With PW6B95-D3(BJ)//ωB97X-D3(BJ), we obtain for the product complex (PC) for the ligand exchange SiBr4(g) + AlI3(g) → SiBr3I(g) + AlBrI2(g) (S = 0) (remark: not checked against measurements) an enthalpy at 298 K relative to the separated reactants of -38.3 kJ/mol.
With r2SCAN (VASP), we obtain for S substituting for Al at the (111) coherent twin boundary in aluminum (Fm-3m, cubic) (remark: not checked against measurements; a lower structure may be missing) a segregation energy (on the site nearest the fault plane, negative if bound) of -0.236 eV.
With DFT-HSE06, we obtain for the Y_Hf–F_O pair in hafnon (hafnium silicate) (charge -1, spin 1/2, about Cs symmetry, nucleus: Si with 4 O at 1.64 to 1.68 Å, 2.89 Å from the atom with the most spin) (remark: this charge is never the stable one; the isotropic part lacks core polarization) an isotropic ²⁹Si hyperfine coupling a of -25.7 MHz and an axial ²⁹Si hyperfine coupling b (A∥ = a + 2b) of -8.11 MHz.
With r2SCAN+rVV10, we obtain for the reaction Si-CH3 + H2S → Si-SH + CH4 of one molecule with one Si-CH3 bond in porous organosilicate glass (SiCOH) with two methyl groups to three Si (modelled as Si27C18O45H54) (at one 1.84 Å bond picked as typical, with the attacked Si bonded to O at 1.62, O at 1.62, O at 1.64 and C at 1.84 Å, and the leaving C to H at 1.09, H at 1.09, H at 1.10 and Si at 1.84 Å at angles of 111°, 111° and 111° to the bond) (remark: not checked against measurements; the glass is a bond-switching model) an energy of the molecule beside the bond before it reacts (relative to the free gas and the empty glass) of -0.34 eV.
With ωB97M-V//r2SCAN+rVV10, we obtain for the etch step *Ga + *AsH + HF(g) + NH3(g) → *Ga-F + *AsH-H + NH3(g) (HF splitting its H-F bond over Ga and AsH, with NH3 as the proton's relay) on GaAs(110), with one OH on each top Ga and one H on each top As (1.35 nm² cell) (remark: not checked against measurements; a better way to the gas may need less; other bonds change too; the surface is metastable, as it has a lower form) an overall barrier (largest rise from any state to a later one, desorption included) of 2.38 eV.
With PBEsol on r2SCAN+rVV10 geometries, we obtain for an unsupported (101) nanosheet comprising 8 cationic layers of orthorhombic Pca21-ZrO2 (c-axis polarization, per 37 Å² cell: 1 extra OH⁻ on the positive side, 1 extra H⁺ on the negative side) (remark: not checked against measurements; the bare film is only metastable) an energy change from the bare film (per pair of charges put on the faces, taking up H2O, negative if favorable) of -2.963 eV.
Calculations on a single Ni atom adsorbed on a free-standing 2H-WS2 monolayer at +4% biaxial strain with DFT-HSE06 (remark: such values missed their lab check) yield a transition level above valence band (+1/0) of 0.53 eV, a transition level below conduction band (+1/0) of 0.85 eV and a transition level relative to the vacuum level (+1/0) of -5.35 eV.
Calculations on the aqueous cleavage of the Si-Si bond of Si(OH)3-SiH2PH2 (a cluster model of phosphorus-doped silicon) by F⁻ (3 extra explicit H2O, [etchant] = 1 M, associative alternative to the lowest pathway found) with DLPNO-CCSD(T)/CBS//B3LYP-D4 plus ωB97M-V/SMD solvation (remark: this method missed its lab check) yield a Gibbs energy barrier at 25 °C (largest rise from the reactants or any minimum reached first) of 52.1 kJ/mol.
Calculations on acid hydrolysis of the Si-O bond of Si(CH2OH)(OH)2-OSiH3 by H3O⁺ in water (cluster model of a low-k film or silane monolayer) (extra explicit waters: 3, etchant: 1 M, mechanism: associative) with B3LYP-D4/C-PCM (remark: this method missed its lab check; probably too high, as the hydronium must stay beside the bond) yield a Gibbs energy rise at 25 °C (between the two points that set ωB97M-V's barrier) of 91.9 kJ/mol.
Calculations on atomic H adsorbed on Rh(211) precovered with 5.6 CO per nm² (1.07 nm² cell) with r2SCAN+rVV10//rev-vdW-DF2 (remark: the same calculation in rev-vdW-DF2 missed its lab check on clean surfaces; the slab's lower magnetic state isn't used) yield a formation energy (against H2(g)) of -0.57 eV and a change in adsorption energy from the clean surface (positive if weaker) of 0.11 eV.
Calculations on the C_O defect in alpha-gallium oxide (R-3c, rhombohedral) (relaxed off-site C, interstitial–vacancy-like configuration, defect charge +4) with HSE06 (partly with r2SCAN force constants) + T-matrix (remark: not checked against measurements; the defect's scattering is probably a little low; a charged defect's resonance can depend on the cell's size) yield a lowest resonant phonon-scattering frequency (sharp or broad, from the scattering phase shifts) of 2.1 THz.
With DD-r2SCAN, we obtain for Mg on Al's site next to N on O's site in θ-Al2O3 (C2/m) (in its lowest form at each charge) (remark: the supercell may bias an open shell's anisotropy; not checked against measurements) a slope of the formation energy with tensile biaxial strain in the (001) plane (charge +1, Fermi level at the valence band top) of -138 meV/% and a slope of the formation energy with tensile strain under uniaxial stress along [100] (charge +1, Fermi level at the valence band top) of 31 meV/%.
With DD-PBE0, we obtain for interstitial oxygen in amorphous indium gallium zinc oxide (In:Ga:Zn = 4:1:1) (at a site where it rests at charge 0 as a peroxide ion, with O bonded to Ga at 2.00 Å, In at 2.26 Å, Zn at 2.30 Å, and O bonded to Zn at 1.99 Å, Ga at 2.03 Å, In at 2.28 Å, Fermi level at the conduction band minimum, against ½O2) (remark: a learned potential made the glass; not checked against measurements, and a related check on crystals missed; a single hole may be bound too weakly; one site in one model; includes a lasting rearrangement of the glass) a formation energy (charge -1) of -0.27 eV.
With DFT-PBEsol, we obtain for the band of the symmetric Ru-O stretch of O bonded to three Ru (4 modes per cell) on Ru(0001) with 0.25 ML of O in hcp hollows, (2×2) (simulation cell of 1.0 nm²) (remark: not checked against measurements) an infrared intensity (per cell, field normal to the surface) of 12 km/mol.
With HSE06-D3(BJ)//r2SCAN+rVV10 with a ωB97M-V cluster correction, we obtain for the reaction O-Sn(NMe2)2(OH)* + H2O → O-Sn(NMe2)(OH)2* + HNMe2 (co-reactant's ligand exchange; following O-H* + Sn(NMe2)4 → O-Sn(NMe2)3* + HNMe2 and then O-Sn(NMe2)3* + H2O → O-Sn(NMe2)2(OH)* + HNMe2; the grafted Sn is bonded to one O of the surface) on (101)-oriented alpha-cristobalite SiO2 with a silanol number of 4.9 OH/nm2 (all single silanols) (simulation cell of area 1.63 nm²) (remark: r2SCAN+rVV10 missed its lab check on barriers) an activation barrier (from the adsorbed state) of 0.44 eV, a transition-state energy (relative to the separated reactants) of -0.34 eV, a reverse barrier (from the adsorbed products) of 1.05 eV and an overall barrier (largest rise from any state to a later one, desorption included) of 1.21 eV.
Calculations on an O atom (bonded to 2 In and 1 Ga; 3.86 Å from the defect) at an O vacancy holding two H (charge 0; as two H on metals; the missing O was bonded to 1 In and 2 Ga; nearest metals Ga at 1.8 Å, In at 2.2 Å, Ga at 2.4 Å, Ga at 3.4 Å and Ga at 3.8 Å) in amorphous In-Ga-Zn oxide (In:Ga:Zn = 2:3:1) with DFT-r2SCAN (remark: not checked against measurements; a learned potential made the glass; with the core hole its sign may differ) yield an initial-state O 1s binding-energy shift (relative to its element's mean in the defect-free film) of -0.03 eV and an initial-state O 1s binding-energy shift (relative to the same atom without the defect) of -0.11 eV.